Calculated properties

C1 Ge3(11$\bar{2}$0) surface (space group R$\bar{3}$m), 3.6 Å thick film; r2SCAN; surface energy σ 0.64 J/m2
ZrTi3Ge2 (space group I4mm), (100) surface, 7.4 Å film; HSE06 (remark: doubtful: it includes the strain energy of another functional's geometry); surface energy σ 2.19 J/m2
Hf2 N5 V1 Zr2(110) surface (space group C2/m), 11.9 Å thick film; HISS (remark: doubtful: it includes the strain energy of another functional's geometry); surface energy σ 2.93 J/m2
Ca1 Ir4 Si2(001) surface (space group P4$_{2}$/mnm), 7.6 Å thick film; PBEsol; surface energy σ 2.38 J/m2
As8 Ir1 Pd3(0001) surface (space group R$\bar{3}$), 6.9 Å thick film; PET-MAD-S 1.6 (machine-learned potential) (remark: doubtful: the cells may differ in a second way, such as a distortion that only some of them made, so their differences needn't come from the stated change); surface energy σ 1.40 J/m2
KBiTe2 (space group R-3m), (11-20) surface, 6.8 Å film; MACE-MPA-0 (machine-learned potential); surface energy σ 0.40 J/m2
D023 MgAg$_{3}$(100) surface (space group I4/mmm), 8.1 Å thick film; EAM (force field); surface energy σ 0.79 J/m2
Co1 Ga1 Mn1(100) surface (space group I4mm), 7.4 Å thick film; HSE06 (remark: doubtful: it includes the strain energy of another functional's geometry); surface energy σ 1.73 J/m2
post-perovskite MgGeO$_{3}$(110) surface, 5.4 Å thick film; HISS+SOC (remark: doubtful: it includes the strain energy of another functional's geometry); surface energy σ 1.27 J/m2
F1 Mo1 Na1 O3(010) surface (space group P2$_{1}$/m), 7.4 Å thick film; PBEsol; surface energy σ 0.31 J/m2
Nb1 Pt1(100) surface (space group Pmma), 11.5 Å thick film; r2SCAN+SOC (remark: doubtful: it includes the strain energy of another functional's geometry); surface energy σ 2.30 J/m2
SnTe2 (space group P-3m1), (10-10) surface, 11.1 Å film; PET-OMat-S (machine-learned potential); surface energy σ 0.28 J/m2
Si4C3Ge (space group Pmn21), (100) surface, 8.0 Å film; HSE06 (remark: doubtful: it includes the strain energy of another functional's geometry); surface energy σ 1.45 J/m2
Pd2 Y3 Zn1(10$\bar{1}$0) surface (space group P$\bar{3}$m1), 4.3 Å thick film; r2SCAN+rVV10; surface energy σ 1.36 J/m2
Heusler NbCo$_{2}$Al(110) surface (space group Fm$\bar{3}$m), 6.3 Å thick film; HSE12s (remark: doubtful: it includes the strain energy of another functional's geometry); surface energy σ 2.61 J/m2
Cu2 Ni1 Sr1(10$\bar{1}$0) surface (space group R$\bar{3}$m), 5.9 Å thick film; WC; surface energy σ 1.73 J/m2
Cd1 S1(11$\bar{2}$0) surface (space group R3m), 10.3 Å thick film; PBEsol; surface energy σ 0.42 J/m2
Al4 Pt1 Si1(10$\bar{1}$0) surface (space group R$\bar{3}$m), 6.1 Å thick film; MACE-MPA-0 (machine-learned potential); surface energy σ 1.16 J/m2
RuFeIr3 (space group C2/m), (100) surface, 9.7 Å film; PET-OMat-S (machine-learned potential); surface energy σ 2.71 J/m2
Ge2 Ir2 Nd1(100) surface (space group P4/nmm), 4.2 Å thick film; r2SCAN; surface energy σ 1.29 J/m2
Ag2 Hg1 S3 Si1 Te1(010) surface (space group Cm), 11.9 Å thick film; vdW-DF3-opt1 (remark: doubtful: it includes the strain energy of another functional's geometry); surface energy σ 0.40 J/m2
Ag1 Sc6 Zr2(10$\bar{1}$0) surface (space group P$\bar{6}$2m), 14.6 Å thick film; r2SCAN; surface energy σ 1.56 J/m2
Ag2 C1 Sc2(10$\bar{1}$1) surface (space group R$\bar{3}$m), 11.2 Å thick film; r2SCAN+rVV10 (remark: doubtful: the cells may differ in a second way, such as a distortion that only some of them made, so their differences needn't come from the stated change); surface energy σ 1.26 J/m2
Cu2 S3 Zr1(001) surface (space group C2/m), 19.2 Å thick film; HSE06; surface energy σ 0.35 J/m2
Rb2NaZrOF5 (space group I4mm), (100) surface, 12.3 Å film; GAM (remark: doubtful: it includes the strain energy of another functional's geometry); surface energy σ 0.34 J/m2
Pd4 Ti4 Zn1(001) surface (space group I4/mmm), 3.8 Å thick film; HSE06 (remark: doubtful: it includes the strain energy of another functional's geometry); surface energy σ 1.81 J/m2
AgSn (space group I4/m), (100) surface, 10.6 Å film; HSE06 (remark: doubtful: it includes the strain energy of another functional's geometry); surface energy σ 0.55 J/m2
ScPdAg (space group I4mm), (110) surface, 9.7 Å film; PBEsol; surface energy σ 1.27 J/m2
Hg2 Si1 Te4(101) surface (space group I$\bar{4}$2m), 11.1 Å thick film; HSE06; surface energy σ 0.12 J/m2
Ag2 Ge1 Hg1 S2 Te2(110) surface (space group Fmm2), 15.0 Å thick film; SevenNet-0 (machine-learned potential); surface energy σ 0.17 J/m2
As1 Te1 U1(100) surface (space group P4/nmm), 6.1 Å thick film; PBEsol+SOC; surface energy σ 1.13 J/m2
Al3 Ge2 Sc3 Zn1(10$\bar{1}$0) surface (space group P$\bar{6}$2m), 17.6 Å thick film; HSE06 (remark: doubtful: it includes the strain energy of another functional's geometry); surface energy σ 1.20 J/m2